| formula | space group | system | method | average distance from each atom to its closest neighbor [Å] | slab thickness between the outermost nuclei [Å] | minimum atomic pair distance r_min [Å] |
|---|---|---|---|---|---|---|
| Pb4Se3Te | Imm2 | (100) surface plane, 9.3 Å film | DFT (PBEsol) | 2.953 | 6.409 | 2.899 |